compound, symmetry, case, theory, remark, result
Pd5 Ti3, P4/mmm, "+2.4% strain along the [100] axis, no transverse cell relaxation", HSE, -, computed band-gap energy 0.00 eV
XeC2O4F2, C2/m, -1.5% biaxial strain in the (100) plane, HSE06+D3(BJ), doubtful, hole effective mass mh* harmonically averaged over directions 6.147 mₑ